Computed values

According to r²SCAN+rVV10, the reaction N-H* + GeH4 → N-GeH3* + H2 (first ligand exchange) on β-Si3N4(0001) with 6.0 NH2 and 6.0 NH per nm² (1.50 nm² cell) has a final-state Ge–N bond length (new bond) of 1.83 Å.